First-principles data

With vdW-DF-cx, we obtain for orthorhombic SmSCl (space group #59) (remark: 4f levels left out) a calculated Eg of 2.65 eV. With DFT-r2SCAN, we obtain for orthorhombic BaSrNp2O6 (space group #65) a calculated Eg of 1.09 eV.